DFT results

[DFT (PBEsol)] indium gallium zinc oxide (InGaZnO₄) [#74], neutral missing O atom (next to 1 Ga, 2 In and 1 Zn), 28-site supercell: calculated widest gap near the Fermi level = 0.725 eV, calculated gap between filled and empty levels = 0.725 eV; vs observed: undoped InGaZnO4 (R-3m): band gap = 3.5 eV (single crystal)